Simulation summary

Q: What does transition-state theory on rev-vdW-DF2 on r2SCAN+rVV10 geometries give for one Kr atom in TiSi<sub>2</sub>O<sub>6</sub> in the amorphous state (remark: not checked against measurements; a learned potential made the glass; uncertain by an order of magnitude or more; a real film may be far more permeable)?
A: The log10 of the permeability in mol/(m s Pa) (dilute gas, 25 °C, median over 5 cells) is -48.8, the log10 of the permeability in mol/(m s Pa) (dilute gas, 200 °C, median over 5 cells) is -36.1, the log10 of the permeability in mol/(m s Pa) (dilute gas, 400 °C, median over 5 cells) is -29.7 and the log10 of the permeability in mol/(m s Pa) (dilute gas, 900 °C, median over 5 cells) is -23.2.

Q: What does transition-state theory on r2SCAN+rVV10 give for one Cl2 molecule in GeS<sub>2</sub> in the amorphous state (at one supercell's bottleneck, with a closest Cl–S contact of 3.06 Å and its centre 1.91 Å from the nearest atom of the empty host) (remark: not checked against measurements; a learned potential made the glass; for the intact gas, which may also react with the glass; uncertain by an order of magnitude or more; a real film may be far more permeable)?
A: The log10 of the permeability in mol/(m s Pa) (that cell's, dilute gas, 200 °C) is -24.8 and the log10 of the permeability in mol/(m s Pa) (that cell's, dilute gas, 400 °C) is -22.0.

Q: What does transition-state theory on r2SCAN+rVV10 give for one Ar atom in CaMgSi<sub>2</sub>O<sub>6</sub> in the amorphous state (at one cell's bottleneck, in a ring of 2 Ca, 3 Si and 5 O atoms, centred 1.09 Å from the nearest atom of the undisturbed glass, closest contact Ar to O 2.67 Å) (remark: not checked against measurements; a learned potential made the glass; bonds of the glass change; a lower path may be missing; uncertain by an order of magnitude or more; a real film may be far more permeable)?
A: The log10 of the permeability in mol/(m s Pa) (that cell's, dilute gas, 25 °C) is -73.5, the log10 of the permeability in mol/(m s Pa) (that cell's, dilute gas, 200 °C) is -51.6, the log10 of the permeability in mol/(m s Pa) (that cell's, dilute gas, 400 °C) is -40.5 and the log10 of the permeability in mol/(m s Pa) (that cell's, dilute gas, 900 °C) is -29.2.

Task: estimate the transition-state theory on rev-vdW-DF2 on r2SCAN+rVV10 geometries result for one NH3 molecule in amorphous silicon nitride with excess silicon and 13 at.% incorporated H (SiN:H, simulated as Si<sub>52</sub>N<sub>56</sub>H<sub>16</sub>) (remark: not checked against measurements; the glass is a bond-switching model; for the intact gas, which may also react with the glass; uncertain by an order of magnitude or more; a real film may be far more permeable; in some cells the gas only turns or shifts at the saddle, or a lower path may be missing, or the gas reacts beyond the saddle, or one of the path's saddles is unconfirmed, so the barrier may be too low).
Answer: log10 of the permeability in mol/(m s Pa) (dilute gas, 200 °C, median over 5 cells) -53.2 and log10 of the permeability in mol/(m s Pa) (dilute gas, 400 °C, median over 5 cells) -42.3